DFT results

compound & case & method & remark & result \\
\hline
bromellite (BeO) & Si-on-Be substitution, neutral, 1e20 defects/cm³, 300 K, relaxation-time approximation & HSE06 (partly with r2SCAN force constants) + T-matrix and Boltzmann transport & the same calculation in r2SCAN missed its lab check & phonon frequency at 50% thermal conductivity accumulation 10 THz; phonon MFP at 50% thermal conductivity accumulation 31 nm \\
interface of fcc Al(111) with overlying MnP-type NiSi(010) & listed from the bottom up, matched at 4:1 surface cells, strained by up to 2.2%, each crystal's close-packed rows turned from the last one's by 14° & PBEsol + Landauer transport & the same calculation in r2SCAN missed its lab check on sharp joins of pure metals; an idealized interface & ASR (area-specific resistance) 1.01 fΩ m²; ⟨R⟩ for electrons impinging from the bottom Al lead 69.3 %; mean electron reflection probability, upper NiSi side 20.6 %; areal Landauer conductance 0.4446 ×10¹⁵ S/m² \\
am-In$_{2}$O$_{3}$ & In atom (bonded to 5 O at 2.09 to 2.15 Å), defect-free, quenched sample 2 & r2SCAN with semicore states & such values missed their lab check, which had only other elements; a learned potential made the glass & indium-115 quadrupolar coupling C_Q 295 MHz \\
otherwise H-covered Si(001)-2×1 & reaction Cl* + H* → HCl(g) (recombinative desorption) at neighbouring atoms of two dimers in one row (Ge-Cl and Ge-H), 2.36 nm² cell & RPBE//r2SCAN+rVV10 & not checked against measurements & reaction energy to the separated products 1.92 eV \\
reaction Zn(O$_{2}$CH)$_{2}$(g) + e⁻ → Zn(O$_{2}$CH)(g) + O$_{2}$CH⁻(g) & - & ωB97M-V//ωB97X-D3(BJ) & not checked against measurements & thermochemical threshold at 0 K 1.05 eV \\
hydrolysis of the Si–Ge bond in the SiGe cluster model SiH(GeH$_{3}$)(SiH$_{3}$)-GeH$_{3}$ by H2O in aqueous solution & 3 further explicit waters, in pure water, associative path & ωB97M-V/SMD//B3LYP-D4 & this method missed its lab check & relative electronic energy of the pre-reactive complex (separated reactants set to zero) -23.3 kJ/mol; electronic energy ΔE of transition state 1 (2 hydrogen transfers and Si–O bond formation) referenced to the free reactants 71.9 kJ/mol; electronic energy of INT1 (adduct) relative to the isolated reactants 70.4 kJ/mol; INT2 electronic energy relative to infinitely separated reactants (bond broken, new substituent on the central atom) 67.9 kJ/mol; electronic energy of the third transition state (2 hydrogen transfers) with respect to the isolated reactants 83.4 kJ/mol; electronic energy change from the isolated reactants to the product complex -59.1 kJ/mol \\
amorphous multicomponent oxide with In, Ga and Zn cations in a mole ratio of 10:1:1 & In atom (bonded to 5 O and 1 H; to 6 O without the defect; 2.01 Å from the defect) at an O vacancy holding one H (charge -1; as H on metal; the missing O was bonded to 3 In; nearest metals In at 2.1 Å, In at 2.2 Å, In at 2.4 Å, Ga at 2.9 Å and In at 3.5 Å) & r2SCAN meta-GGA & such values missed their lab check, which had only other elements; a learned potential made the glass; it may ionize in a larger cell; metals trap two of the electrons, and in HSE06 such forms are almost never as stable as charge +1; includes a lasting rearrangement of the glass & indium-115 quadrupolar coupling C_Q 64 MHz; EFG tensor asymmetry 0.89 \\
interstitial O near the interface of amorphous Al2O3 on bixbyite In2O3(001) & 1.9 Å into the amorphous Al2O3 from interface 2, bonded to 2 Al + 1 In at charge +2, bonded to 4 Al at charge -2 & HISS & one site in one model; the defect moves or rebonds away from this site; its depth differs with its charge; the same calculation in HSE06 missed its lab check & ε(+1/0) − E$_{VBM}$ of bixbyite In$_{2}$O$_{3}$ 1.59 eV \\
In2O3 (Ia-3) with Ge on 3.12% of the In sites (9.5×10²⁰ cm⁻³) & periodic array of neutral dopants, site beside 6 O, at the undoped r2SCAN lattice, site symmetry -3, no spin-orbit coupling & LAK on r2SCAN geometries & not checked against measurements; another form is close in energy, and other methods may prefer it & E$_{F}$ relative to the CB edge (undoped host, rigid bands, equal number of added electrons) 1.172 eV; DOS at the Fermi level in the rigid-band approximation (undoped host, same electron density) 1.6e+21 per eV per cm³ \\
gaseous SnH2(NH2)2⁺ & doublet, cation of: diamidodihydridotin & ωB97X-D3(BJ) & - & vibrational zero-point energy 1.755 eV \\
gas-phase dissociative electron attachment e⁻ + Si(nBu)F3 → SiF3⁻ + nBu & - & PBE0-D3(BJ)//ωB97X-D3(BJ) & not checked against measurements & thermochemical threshold at 0 K 1.77 eV \\
InGaZnO$_{4}$ in a low-density amorphous state at 4.75 g/cm³ & O atom (bonded to 1 In and 2 Ga; 3.73 Å from the defect) at an O vacancy holding two H (charge 0; as two H on metals; the missing O was bonded to 2 In, 1 Ga and 1 Zn; nearest metals In at 2.0 Å, Ga at 2.3 Å, In at 2.5 Å, Zn at 2.5 Å and Zn at 3.4 Å) & r2SCAN meta-GGA & such values missed their lab check; a learned potential made the glass & ¹⁷O NMR quadrupolar coupling parameter C_Q 4.90 MHz; EFG tensor asymmetry 0.40 \\
a-SiO$_{2}$ with an OH site density of 4.1 sites/nm² & reaction O-H* + HfCpCl3 → O-Hf(C5H5)Cl2* + HCl (HfCpCl3 = trichloro(cyclopentadienyl)hafnium) at a full inhibitor layer of bis(dimethylamino)dimethylsilane (bound by SiMe2(NMe2)2 + H* → SiC4H12N* + C2H7N; 2.1 per nm²), 1.45 nm² cell, gas at 10 Pa & transition-state theory on rev-vdW-DF2//r2SCAN+rVV10 & not checked against measurements; one patch of a glass that a learned potential made; the slab has a lower form; with estimated vibrations & log10 of the net rate per site in s⁻¹ at 150 °C, for this reaction in the absence of competing ones -8.1; log10 of the net rate per site in s⁻¹ at 250 °C, for this reaction in the absence of competing ones -7.1; log10 of the net rate per site in s⁻¹ at 350 °C, for this reaction in the absence of competing ones -6.4 \\
2H-AlN & Re-on-Al substitution, neutral, averaged over directions & PBEsol (partly with r2SCAN force constants) + T-matrix and Boltzmann transport & the same calculation in r2SCAN missed its lab check & defect density required to reduce the lattice thermal conductivity by 10% at 300 K 1.3e+18 cm^-3; defect density required to reduce the lattice thermal conductivity by 50% at 300 K 2.8e+19 cm^-3 \\
MoF$_{5}$* → MoF$_{4}$* + F* on the Si-terminated (10$\bar{1}$1) surface of hexagonal MoSi$_{2}$ & - & optB88-vdW//rev-vdW-DF2 & the same calculation in rev-vdW-DF2 missed its lab check; the surface itself rearranges; it probably has a faster way to split; further bonds break past the saddle & barrier height from the adsorbed reactant to the transition state 0.16 eV; apparent activation barrier, referenced to the gas-phase reactant -2.30 eV \\
an antiparallel bilayer of boron phosphide on MoS2 in AbA Ba stacking & sites lettered from the bottom, anions in capitals, strained to a common lattice & HSE06-D3(BJ) on r2SCAN+rVV10 geometries & not checked against measurements & electrostatic potential step Δφ across the slab (vacuum above minus below) 100.7 mV \\